Computed values

monoclinic ordered GaP$_{0.2}$As$_{0.4}$Sb$_{0.4}$ in No. 8 by MACE-MPA-0 (machine-learned potential) => B$_{0}$ 57 GPa
trigonal ordered Hg$_{0.5}$Zn$_{0.5}$S in No. 156 by DFT-PBEsol => B$_{0}$ 66 GPa
wurtzite BP in No. 186 by PET-OMat-S (machine-learned potential) => B$_{0}$ 157 GPa; vs measured: BP (F-43m): bulk modulus 169 GPa
orthorhombic AlRhCo$_{2}$ in No. 71 by PET-OMat-S (machine-learned potential) => B$_{0}$ 184 GPa
Zn2ScAl3O8 in R-3m by SevenNet-0 (machine-learned potential) => B$_{0}$ 172 GPa
orthorhombic ordered Hf$_{0.8}$Ti$_{0.2}$B in No. 71 by PET-OMat-S (machine-learned potential) => B$_{0}$ 167 GPa
cubic TiBaO$_{3}$ by DFT-r2SCAN => B$_{0}$ 180 GPa; vs measured: bulk modulus 200 GPa (cubic perovskite)
half-Heusler SnPdTi by DFT-PBEsol => B$_{0}$ 134 GPa
fcc Co by DFT-PBE => B$_{0}$ 216 GPa; vs measured: bulk modulus 187 GPa (fcc)
tetragonal AlHg$_{4}$Sr$_{5}$ in No. 123 by SevenNet-l3i5 (machine-learned potential) => B$_{0}$ 29 GPa
trigonal Al$_{10}$CrW in No. 149 by SevenNet-l3i5 (machine-learned potential) => B$_{0}$ 117 GPa
cubic CsSe$_{2}$O$_{6}$ in No. 227 by MACE-MPA-0 (machine-learned potential) => B$_{0}$ 100 GPa